DFT (PBEsol) predicts that NaZnP [P-6m2] has a B0 of 46 GPa.

DFT (PBEsol) gives Zr3Ga5 [Pmmm] a B0 of 111 GPa.

DFT (PBEsol) gives CaAuN [P42/mmc] a B0 of 99 GPa.

HSE06 hybrid DFT predicts that KRbLaYTeS3 [Pm] has a B0 of 36 GPa.

HSE06 hybrid DFT gives InAl2 [R-3m] a B0 of 45 GPa.

SevenNet-0 (machine-learned potential) predicts that YNi2Ge [P63/mmc] has a B0 of 88 GPa.

SevenNet-l3i5 (machine-learned potential) gives Ti5NbAl2C4 [P3m1] a B0 of 168 GPa.

r2SCAN meta-GGA predicts that GaAlPBi [P-4m2] has a B0 of 61 GPa.

PET-OMat-S (machine-learned potential) predicts that Cu2CdSnSe2Te2 [Fmm2] has a B0 of 48 GPa.

DFT (PBEsol) predicts that CsNaK4I6 [C2/m] has a B0 of 12 GPa.

PET-OMat-S (machine-learned potential) gives Pb2CdS2Se [P-3m1] a B0 of 54 GPa.

DFT (PBEsol) predicts that Ag2ZnPbTe4 [I-42m] has a B0 of 45 GPa.

PET-MAD-S 1.6 (machine-learned potential) gives ordered Ba0.5Ca0.5WO4 [I-4] a B0 of 74 GPa.

HSE06 hybrid DFT gives MgScIrRh [F-43m] a B0 of 155 GPa.

SevenNet-0 (machine-learned potential) gives caesium nitrate [R3m] a B0 of 16 GPa. In the lab, CsNO3 (P31) shows a bulk modulus of 19.2 GPa.

MACE-MPA-0 (machine-learned potential) gives LaTaN2O [Pmc21] a B0 of 171 GPa.

PET-OMat-S (machine-learned potential) gives RuRh2In2Ga [I4/mmm] a B0 of 158 GPa.

vdW-DF2 predicts that Ga3BNSb3 [Amm2] has a B0 of 47 GPa.

DFT (PBEsol) predicts that AlMoPt6 [P4/mmm] has a B0 of 270 GPa.

PET-OMat-S (machine-learned potential) predicts that CdAg2VS4 [I-4] has a B0 of 56 GPa.

PET-OMat-S (machine-learned potential) predicts that PtNi4Al5 [P4/mmm] has a B0 of 163 GPa.

PET-OMat-S (machine-learned potential) predicts that Cs4TlICl4 [I4/m] has a B0 of 11 GPa.

PET-OMat-S (machine-learned potential) gives MgY2Ag [P4mm] a B0 of 45 GPa.

DFT (PBEsol) predicts that Ti2NiAl3 [R-3m] has a B0 of 137 GPa.